Calculated properties

formula & symmetry & method & result \\
\hline
Na3Pm2(BO3)3 & Amm2 & r2SCAN & electron mass (along a) 0.52 m_e; electron mass (along c) 0.53 m_e; electron mass (along b) 0.64 m_e \\
betaII-lithium zinc silicate & - & r2SCAN & electron mass (along a) 0.41 m_e; electron mass (along c) 0.48 m_e; electron mass (along b) 0.52 m_e \\
Ga4SnS7 & Pc & r2SCAN & electron mass (along a) 0.25 m_e; electron mass (along b) 0.36 m_e; electron mass (normal to the ab plane) 2.5 m_e \\
C$_{13}$H$_{10}$N$_2$O$_3$ & No. 2 & r2SCAN+rVV10 & electron mass (at 14° from a) 3.8 m_e; electron mass (at 6° from [111]) 6.6 m_e; electron mass (at 20° from [01−1]) 14 m_e \\
barium peroxide (BaO$_2$) & No. 64 & r2SCAN & electron mass (along b) 2.8 m_e; electron mass (along c) 3.5 m_e; electron mass (along a) 17 m_e \\
CsHPS$_3$ & No. 8 & r2SCAN+rVV10 & electron mass (along b) 0.41 m_e; electron mass (at 7° from a) 0.45 m_e; electron mass (at 7° from the normal to the ab plane) 2.4 m_e \\
C9H14AgN5S3 & P63/m, No. 176 & r2SCAN+rVV10 & electron mass (in the ab plane) 0.86 m_e; electron mass (along c) 5.9 m_e \\
Ba3Zr2S7 & P42/mnm & r2SCAN+rVV10 & electron mass (in the ab plane) 0.24 m_e; electron mass (along c) 40 m_e \\